| compound | case | functional | remark | net W deposition per ALD cycle at 100 °C [atoms/nm²] |
|---|---|---|---|---|
| WBr5/AlH3(N(CH3)3) thermal ALD process for W on W(110) | doses: 10 Pa for 2 s then 100 Pa for 10 s, with 5 s purges | a mean-field microkinetic model on rev-vdW-DF2 (worse than guessing on published processes) | this model missed its lab check; whether it grows is reversed if a metal atom can join or leave the film with one halogen; saturation is unsure, as dense layers rebuild the surface; by-products leave only because the model's crowding weakens their binding; growth, off the film's composition, with solid WC favoured; the co-reactant alone keeps depositing its own metal | 18 |